According to r2SCAN with HSE06 band edges, an OsTi gate electrode on alumina (remark: a learned potential made the glass; doubtful) has a φBp of 4.49 eV.
According to r2SCAN with HSE06 band edges, AgRu on amorphous SiO2 (remark: a learned potential made the glass; doubtful) has a φBp of 5.29 eV.
At the r2SCAN with HSE06 band edges level, a Lu3Ca gate electrode on hafnium silicate (remark: a learned potential made the glass; doubtful) shows a φBp of 5.16 eV.
According to r2SCAN with HSE06 band edges, a La3Cd gate electrode on silica (remark: a learned potential made the glass; doubtful) has a φBp of 6.09 eV.